Calculated properties

Sc4IrNiCu2 (space group R-3m), neutral V_Cu, simulation box of 32 atoms by DFT (PBEsol) -> electronic DOS in a window of about ±0.4 eV centered on the Fermi energy 0.702 states/eV per atom
Ga3Al2NP4 (space group Cm) by SevenNet-0 (machine-learned potential) -> E_f -0.43 eV atom⁻¹
hexagonal LaH3O3 (space group P63/m), (0001) surface, 3.8 Å film by BLYP -> calculated lowest direct bandgap 4.873 eV
TiIrCo2 (space group P4/mmm), Hf_Ti, sublattice concentration 1/8 by DFT-LDA -> electronic DOS in a window of about ±0.4 eV centered on the Fermi energy 1.244 states/eV per atom
Sc3Zr (11-20) surface (space group P-6m2), 4.9 Å thick film by HISS -> electronic DOS in a window of about ±0.2 eV centered on the Fermi energy 0.722 states/eV per atom
Rh2NiInB (space group P4/mmm) by DFT (PBEsol) -> elastic stiffness constant C44 65.87 GPa, Poisson's ratio (Hill) 0.310, polycrystalline P-wave velocity 5.760 km/s, transverse elastic wave velocity in the polycrystal 3.019 km/s, ΘD (elastic) 428.1 K
Ag4SnSb (110) surface (space group P4/mmm), 5.2 Å thick film by r2SCAN meta-GGA (remark: doubtful: the average over energy may be far from the value at the Fermi level itself, and can even change the other way) -> electronic DOS in a window of about ±0.2 eV centered on the Fermi energy 0.422 states/eV per atom
SrAu4ZnIn (100) surface (space group I-4m2), 10.6 Å thick film by DFT-LDA -> E_vac − EF 4.78 eV
Nb6RhAu (space group Pm-3), neutral Nb-on-Rh antisite, 32-atom cell by DFT (PBEsol) -> electronic DOS in a window of about ±0.4 eV centered on the Fermi energy 0.948 states/eV per atom
PbCd3Se2Te2 (space group Amm2) by PET-OMat-S (machine-learned potential) -> frequency of the lowest Γ-point optical mode (negative values denote imaginary frequencies) 24.40 cm-1
Y3PdAg2 (space group P4/mmm) by PET-MAD-S 1.6 (machine-learned potential) -> elastic stiffness constant C44 28.97 GPa, Poisson's ratio (Hill) 0.326, polycrystalline P-wave velocity 3.886 km/s, transverse elastic wave velocity in the polycrystal 1.974 km/s, ΘD (elastic) 231.2 K
alpha-germanium telluride, Ti_Ge, sublattice concentration 1/16 by PET-OMat-S (machine-learned potential) -> substitutional energy -0.28 eV
LaSbP2 (010) surface (space group Cm), 7.9 Å thick film by LAK -> valence band maximum below the vacuum level 4.63 eV
CdHfF6 (001) surface (space group Fm-3m), 4.2 Å thick film by rev-vdW-DF2 -> valence band maximum below the vacuum level 9.30 eV
Cs4HClBr2 (space group P2/m), neutral Br vacancy (site 2 of 2), 32-atom cell, from the pure elements by HSE06 hybrid DFT -> formation energy 4.24 eV
Ta2MoSi2 (space group P4/mbm), Ge_Si, sublattice concentration 1/12 by DFT-LDA (remark: doubtful: it includes the strain energy of another functional's geometry) -> substitutional energy 0.85 eV
hexagonal Laves phase MgIr2, neutral Mg_Ir (6-fold site), 36-atom simulation cell, Ir-rich chemical potentials by r2SCAN meta-GGA -> formation energy 1.15 eV
Ga2TeS (space group Cm), Zn substituting for Ga (site 1 of 6), 1 in 18 by rVV10 -> calculated largest gap near EF 0.451 eV, calculated energy gap between occupied and unoccupied states 0.000 eV
YMnPdSi2 (100) surface (space group I-4m2), 8.0 Å thick film by optB88-vdW -> electronic DOS in a window of about ±0.2 eV centered on the Fermi energy 0.754 states/eV per atom, near-EF spin polarization -17.20 %, max. atomic spin moment ms 3.661 μ_B
CrIrCo2 (010) surface (space group Cmcm), 8.8 Å thick film by PBEsol+DMFT -> largest paramagnetic-state d-shell local moment at long times 2.250 μ_B, largest instantaneous d-electron local moment 2.969 μ_B
Rh6B2Sn3Bi2 (space group P-62m), neutral V_B (site 2 of 2), 26-atom simulation cell, with respect to the elemental phases by DFT (PBEsol) -> formation energy 1.74 eV
Zr2TiS4Se2 (space group Cm) by rVV10 -> E_f -1.48 eV atom⁻¹
VNiGe (001) surface (space group Pnma), 3.5 Å thick film by HSE06 hybrid DFT -> calculated VBM–CBM gap 0.00 eV
YFeF6, Co_Fe in a sheet, with 25% cobalt by HSE06 hybrid DFT -> valence band maximum below the vacuum level 10.31 eV